1. the gas-phase abstraction HfI4 + SiH3 → HfI3 + SiH3I: transition-state theory with Eckart tunneling on ωB97M-V//ωB97X-D3(BJ) (remark: not checked against measurements; a lower saddle may exist; strong spin-orbit coupling is left out) log10 of the reaction probability per collision (100 °C, high-pressure limit) -9.8, log10 of the reaction probability per collision (200 °C, high-pressure limit) -8.7, log10 of the reaction probability per collision (300 °C, high-pressure limit) -8.0, log10 of the reaction probability per collision (400 °C, high-pressure limit) -7.5
2. gaseous Ga(vinyl)⁻, doublet, anion of: vinylgallium: ωB97X-D3(BJ) (remark: more diffuse functions might bind the anion more; the ion is at best metastable) zero-point energy 1.065 eV, lowest harmonic wavenumber 167 cm-1, highest harmonic wavenumber 3128 cm-1
3. clean Ru(0001), Si atom (bonded to 4 Cl) of intact adsorbed SiCl4, coverage 0.99 per nm²: PBEsol ΔSCF on r2SCAN+rVV10 geometries (remark: not checked against measurements; at best metastable, as a reacted form is lower) core-level Si 2p3/2 binding-energy shift (relative to Si bonded to 4 Cl in gaseous SiCl4, after adding the adsorbate-free surface's work function) -1.81 eV
4. CH₂(a) → CH(a) + H(a) on NiSi(111)-Ni/Si: optB88-vdW//rev-vdW-DF2 (remark: the same calculation in rev-vdW-DF2 missed its lab check) activation barrier from the adsorbed reactant 1.30 eV
5. substitutional Ru at a site 5.2 Å below the Mo(111) surface: r2SCAN+rVV10 on rescaled rev-vdW-DF2 geometries (remark: the same calculation in rev-vdW-DF2 missed its lab check on pure metals) substitution energy (Ru taken from solid Ru, Mo returned to solid Mo) 0.57 eV
6. vacancy-compensated Ca-doped wurtzite Al₀.₇₅Sc₀.₂₅N (Ca on 12.5% of cation sites, vacancies on 4.17% of N sites), stress-free, one quasi-random Al30Sc12Ca6N46 cell, uniform polarization reversal through the layered hexagonal structure: r2SCAN+rVV10 (remark: not checked against measurements; includes an atom's hop to another site) switching barrier 88.0 meV per formula unit, energy of the reversed state relative to the start, with the dopants left in place 21.4 meV per formula unit, spontaneous polarization (half the charge switched along c) 86.3 μC/cm²
7. t-Hf₀.₅Zr₀.₅O₂:Be (P42/nmc) with 3.12% Be on the cation sublattice and 1.56% charge-compensating V_O on the O sublattice, clamped to the polar phase's (111) plane at 0% biaxial strain, in its own lowest orientation, one quasi-random Zr16Hf15BeO63 cell: r2SCAN+rVV10 (remark: the tetragonal cell is distorted, and is tetragonal only on average) effective coordination number of O 3.2, mean bond length of O 2.116 Å
8. amorphous InGaZnO_x (In/Ga/Zn molar ratio 2/2/1), O atom (bonded to 1 In, 1 Ga and 2 Zn at 1.87 to 2.22 Å), defect-free, quenched sample 7: r2SCAN with semicore states (remark: such values missed their lab check; a learned potential made the glass) quadrupole coupling C_Q of ¹⁷O 4.71 MHz
9. a-WO₃ with 4.1 OH/nm² (W native oxide model), reaction BuSH → SBu* + H* (by S-H scission; BuSH = butanethiol), 1.46 nm² cell: rev-vdW-DF2//r2SCAN+rVV10 (remark: not checked against measurements; one patch of a glass that a learned potential made) reaction energy (from the separated reactants to the adsorbed products) -0.31 eV
10. wurtzite BeO, antimony on the beryllium site, charge +1, no free-carrier scattering, 1e20 defects/cm³, averaged over directions: r2SCAN + T-matrix and Boltzmann transport (remark: this method missed its lab check on dopants that give free carriers; the defect's scattering is probably a little low) reduction of the lattice thermal conductivity at 300 K 70 %, added thermal resistivity at 300 K 6.6 m K/kW
11. m-ZrO₂, antimony on the zirconium site: r2SCAN with HSE06 band edges (remark: this method missed its lab check) highest stable charge 1 e, lowest stable charge -1 e
12. gaseous SiH2(PMe3), name: dihydrido(trimethylphosphine)silicon: PBE0-D3(BJ)//ωB97X-D3(BJ) (remark: not checked against measurements; the ion is at best metastable; a dipole-bound anion wouldn't show in this basis) adiabatic electron affinity (the anion is in loosely held pieces) -0.40 eV